Simulation summary

r2SCAN run on GaVO4 [I-4], (100) surface finished: VBM depth below vacuum = 8.6 eV
r2SCAN run on Li2BaSiS4 [I-42m], (100) surface finished: VBM depth below vacuum = 6.3 eV
r2SCAN run on TaTiGaO6(110) surface [P42nm, no. 102] finished: VBM depth below vacuum = 7.9 eV
r2SCAN run on strontianite (SrCO3) [Pnma, no. 62], (101)-oriented surface finished: VBM depth below vacuum = 5.5 eV
r2SCAN run on Nb2SrO6(010) surface [Pbcn, no. 60] finished: VBM depth below vacuum = 7.4 eV
r2SCAN+rVV10 run on α-Hf2O9P2(10-1) surface finished: VBM depth below vacuum = 7.2 eV
r2SCAN+rVV10 run on SnMgNa2(0001) surface [P63/mmc, no. 194] finished: VBM depth below vacuum = 2.3 eV
r2SCAN run on Sr2La2O5 [Cmcm], (130) surface finished: VBM depth below vacuum = 3.6 eV